compound & space group & case & theory & remark & result \\
\hline
CH$_3$CH$_2$CH$_2$CH$_3$* on TiSi$_2$(131) (C54 phase, Si/Ti termination, cell with a < b < c) & - & - & rev-vdW-DF2 & this method missed its lab check on binding energies & harmonic free energy of adsorption at 10 Pa (200 °C) 0.48 eV; harmonic free energy of adsorption at 10 Pa (300 °C) 0.73 eV; harmonic free energy of adsorption at 10 Pa (400 °C) 0.98 eV \\
aqueous-phase H$_2$O$_2$ oxidation of the SiH$_2$(OH)-SiH$_2$SiH$_3$ cluster model of Si at its Si-Si bond & - & 1 M etchant, +3 explicit H2O, multi-step oxidation & ωB97M-V/C-PCM//B3LYP-D4 & this method missed its lab check & Gibbs energy barrier at 25 °C (largest rise from the reactants or any minimum reached first) 107.9 kJ/mol; log10 of the Eyring rate per bond in s⁻¹ (25 °C, 1 mol/L of etchant) -6.1 \\
gas-phase dissociative ionization e⁻ + Ru(acac)2 → Ru(acac) + acac⁺ (rearranged) + 2 e⁻ & - & acac: acetylacetonato & ωB97M-V//ωB97X-D3(BJ) & not checked against measurements; a ground state's spin is unsure & thermochemical threshold energy at 0 K 12.71 eV \\
hydrogen loss from adsorbed Si$_3$H$_8$ (Si$_3$H$_8$* → SiH$_3$SiH$_2$SiH$_2$* + H*) on the Ni/Si-terminated NiSi(010) slab with bulk axes b < a < c & - & - & optB88-vdW//rev-vdW-DF2 & not checked against measurements; an adsorbate has partly split & reaction energy (each species adsorbed separately) -0.49 eV \\
Si(001)-(2×1):H with one Sn atom immediately below the reaction site, which is itself not part of the H coverage & - & reaction SiHCl3(g) → SiHCl2* + Cl* (dissociative adsorption) at the two atoms of one dimer (bare Si and bare Si), 2.36 nm² supercell & RPBE//r²SCAN+rVV10 & not checked against measurements & adsorption energy before reaction (negative if bound) 0.16 eV; reaction energy (from the separated reactants to the product) -1.57 eV \\
OH- and NH-terminated β-Si$_3$N$_4$(0001) (6.0 OH/nm², 6.0 NH/nm²) & - & reaction Ru(PhEt)(Et-chd) → RuC8H12(H)* + C8H10* (addition of the surface's N-H to its Et-chd ligand and its Ru, with what it took from the surface in brackets, in which further bonds part too; Ru(PhEt)(Et-chd) = (1-ethyl-1,4-cyclohexadiene)(ethylbenzene)ruthenium), 1.50 nm² slab cell, gas phase at 10 Pa & transition-state theory on HSE06-D3(BJ)//r²SCAN+rVV10 & r2SCAN+rVV10 missed its lab check on sticking probabilities; a higher saddle may lie on the way; a lower path may exist; a spin crossing wasn't calculated; the slab has a lower form; with estimated vibrations & log10 of the rate constant of the reaction from the adsorbed state in s⁻¹ (250 °C) -11.9 \\
amorphous In-Ga-O with In:Ga = 1:1 & - & O atom (bonded to 2 In and 1 Ga; 2.34 Å from the defect) at interstitial H (charge -1; as H on metal; nearest metals In at 1.8 Å, Ga at 2.1 Å, In at 2.3 Å, Ga at 3.3 Å and In at 3.4 Å) & r²SCAN & such values missed their lab check; a learned potential made the glass; usually not the lowest form at this charge & quadrupole coupling C_Q of ¹⁷O 5.42 MHz; field-gradient asymmetry η 0.69 \\
Ta & Im-3m & off-center Ar on Ta's site & PBEsol + defect scattering theory & - & residual resistivity in the dilute limit 6.99 μΩ cm per at.% \\
Mo(CO)4/β-Mo2N(001) (mixed Mo/N termination) & - & - & rev-vdW-DF2 & a bond is so stretched that an adsorbate may be little more than its pieces; a ligand is bound by another atom than usual & net Bader charge on the adsorbate -2.32 e; work function change on adsorption (one adsorbate per 1.08 nm²) 0.96 eV; highest harmonic wavenumber of the adsorbate 1966 cm-1 \\
He–Al pair (neutral atoms, isolated) & - & lowest state found, φ defined by V(r) = (Z_1Z_2e²/4πε_0r)φ(r) & scalar-relativistic r²SCAN & not checked against measurements & screening function (0.6 Å apart) 0.106; screening function (0.7 Å apart) 0.0763; screening function (0.8 Å apart) 0.0541; screening function (0.9 Å apart) 0.0382; screening function (1 Å apart) 0.0271; screening function (1.1 Å apart) 0.0195 \\
bare ruthenium(0001) & - & reaction MoCl5 → MoCl4* + Cl* at a full inhibitor layer of butylphosphonic acid (bound by BuPO3H2 → PC4H10O3* + ½ H2; 5.7 per nm²), less one molecule per cell,, surface cell area 1.57 nm² & r²SCAN+rVV10 & not checked against measurements; includes a rearrangement of the surface; other bonds change too; the inhibitors move aside, over an unknown barrier; the reference layer relaxed to a lower form & reaction energy (from the separated reactants to the adsorbed products) -3.17 eV \\
the gas-phase dissociative ionization e⁻ + GeMe3(SMe) → GeMe3 + SMe⁺ + 2 e⁻ & - & - & PBE0-D3(BJ)//ωB97X-D3(BJ) & not checked against measurements & thermochemical threshold energy at 0 K 12.43 eV \\
Ruddlesden-Popper Sr2TiO4 with 2 K for Sr and 2 Ta for Ti in 4 formula units & - & lowest arrangement found, stress-free, space group P4mm, the ideal Ruddlesden-Popper cell's axes a ≤ b & PBEsol on r²SCAN+rVV10 geometries & not checked against measurements & mean Born effective charge of Sr along a 2.40 e; mean Born effective charge of Sr along b 2.40 e; mean Born effective charge of Sr along c 2.59 e; mean Born effective charge of K along a 1.11 e; mean Born effective charge of K along b 1.11 e; mean Born effective charge of K along c 1.45 e \\
the gas-phase dissociation InClI2 → InClI + I & - & - & ωB97M-V//ωB97X-D3(BJ) & not checked against measurements & bond dissociation energy at 0 K 2.52 eV \\
hafnium osmium silicide (HfOsSi) & No. 189 & r2SCAN-optimized geometry & PBEsol + Boltzmann transport with a constant mean free path & the same calculation in r2SCAN missed its lab check; so anisotropic that a polycrystal's value can lie far from the mean & apparent carrier density from the size of the mean Hall coefficient at 295 K 1.17 ×10²² cm⁻³ \\
p(2×2) asymmetric-dimer reconstruction of clean Si(100) & - & C atom (bonded to H and 2 C, and to Si of the surface; one of 4 alike) of intact adsorbed benzene, at a coverage of 0.85/nm² & PBEsol ΔSCF on r²SCAN+rVV10 geometries & not checked against measurements & core-level C 1s binding-energy shift (relative to C bonded to H and 2 C in gaseous C6H6) -1.05 eV \\
a-InGaZnO$_4$ (cooling rate 3 K/ps) & - & O atom (bonded to 2 In and 2 Ga at 1.91 to 2.23 Å), pristine, quenched model 1 & r²SCAN & such values missed their lab check; a learned potential made the glass & quadrupole coupling C_Q of ¹⁷O -2.01 MHz; field-gradient asymmetry η 0.84 \\
gas-phase protolysis Si(CH3)3(N(CH3)2) + HCOOH → Si(CH3)3(OCHO) + HN(CH3)2 & - & - & PW6B95-D3(BJ)//ωB97X-D3(BJ) & - & reaction enthalpy at 298 K -52.4 kJ/mol \\
α-cristobalite SiO2(101) with 4.9 Si-CH3 per nm² & - & C atom (in C5H8O2; bonded to 2 C and O) of reacted acetylacetone (enol) (turned into C6H11O2 (with CH3 from the slab, on Si)), coverage 0.61 per nm² & PBEsol ΔSCF on r²SCAN+rVV10 geometries & not checked against measurements; other products may be lower & core-level C 1s binding-energy shift (relative to C bonded to O and 2 C in gaseous Hacac, 1.25, 1.43 and 1.50 Å from its heavy neighbours) -1.79 eV \\
gas-phase oxidative addition Rh(Me-amd)(CO)2 + H2 → RhH2(Me-amd)(CO)2 & - & Me-amd: N,N'-dimethylacetamidinate & ωB97X-D3(BJ) & - & reaction entropy at 298 K and 1 bar -110.9 J/(mol K); zero-point contribution to the reaction enthalpy 15.0 kJ/mol \\
gaseous ReO3(NEt2) & - & - & PBE0-D3(BJ) & - & Re-O distance (centre to ligand) 1.700 Å; Re-N distance (centre to ligand) 1.889 Å; intrinsic atomic orbital charge on the central Re 2.01 e; Bader charge on the central Re 2.85 e \\
MgSiO$_3$ in non-crystalline form & - & reaction Si-O + HF → Si-F + H-O of one molecule with one Si-O bond, at one 1.61 Å bond picked as typical, with the attacked Si bonded to 4 O, and the leaving O to 2 Si and 1 Mg at angles of 126° and 130° to the bond, in the product & r²SCAN+rVV10 & a learned potential made the glass; other bonds change too; the attacked bond doesn't fully break & distance from the attacked Si to the leaving O 1.80 Å; distance from the attacked Si to the molecule's F 1.67 Å; distance from the molecule's F to the transferred H 3.15 Å; distance from the leaving O to the transferred H 0.97 Å \\
InGaZnO$_4$ (space group R3m) doped with 1.4×10²¹ cm⁻³ Ta on 11.1% of the In sites & - & layered Ga/Zn ordering, periodically repeated neutral impurities, r2SCAN lattice of the pure host crystal, spin-orbit coupling not included & HSE06 on r²SCAN geometries & not checked against measurements; the mass is rough, as the band is strongly mixed & band velocity relative to the undoped band's (corrected for the array's band folding, at the Fermi surface) 0.69 \\
(-111) face of bare monoclinic HfO$_2$ & - & ordered monolayer of the carboxylic acid C12H24O3 (R-COOH → RCOO* + H*, R = 11-hydroxyundecyl, H* on a surface anion), coverage 4.58 molecules nm⁻², 2 per surface cell & optB88-vdW on rev-vdW-DF2 geometries & not checked against measurements & reaction energy per molecule (from the uncoated surface and the gas, negative if favourable) -3.53 eV \\